Computed values

| Compound | Case | Functional | Remark | Result |
|---|---|---|---|---|
| Zn2SnO4 (P4122) with W on 6.25% of the Sn sites (7.7×10²⁰ cm⁻³) | periodic array of neutral dopants, at the undoped r2SCAN lattice, no spin-orbit coupling | TASK on r2SCAN geometries | the same calculation in HSE06 missed its lab check; dopant states pin the Fermi level, so the carrier count is an estimate | conductivity effective mass along c (pristine host, rigid-band model, same electron density) 0.363 m0; conductivity effective mass perpendicular to c (pristine host, rigid-band model, same electron density) 0.356 m0 |
| P-4m2 phase of InAlP2 in which cadmium substitutes for 12.5% of the aluminum atoms (1.4×10²¹ dopants per cm³) | ordered alloy phase, periodic dopants in the neutral charge state, undoped r2SCAN lattice vectors, spin-orbit effects omitted | r²SCAN | the same calculation in HSE06 missed its lab check | conductivity effective mass along c for the undoped host with rigid bands at the same hole concentration 0.723 m0; Drude optical mass transverse to c for the rigid valence bands of the undoped host with the same number of holes 0.680 m0 |
| wurtzite CdS (P63mc) with Cl on 6.25% of the S sites (1.2×10²¹ cm⁻³) | periodic array of neutral dopants, at the undoped r2SCAN+rVV10 lattice, no spin-orbit coupling | r²SCAN | the same calculation in HSE06 missed its lab check | conductivity effective mass along c (pristine host, rigid-band model, same electron density) 0.487 m0; conductivity effective mass perpendicular to c (pristine host, rigid-band model, same electron density) 0.519 m0 |